r2SCAN gives As on F's site in CaF2 (space group Fm-3m) a displacement of As from the lattice site in charge state 0 of 1.68 Å.